DFT results

Formula	Symmetry	System	Method	Remark	²⁹Si Fermi contact term [MHz]	Anisotropic HF interaction constant b for ²⁹Si (defined by A∥ = a + 2b) [MHz]
quartz (silica)	P3_221	Zr-on-Si substitution paired with a C-on-Si substitution, charge +1, spin 1/2, about C1 symmetry, nucleus: Si with 4 O at 1.60 to 1.68 Å, 1.68 Å from the atom with the most spin	HSE	the isotropic part lacks core polarization	38.2	-0.93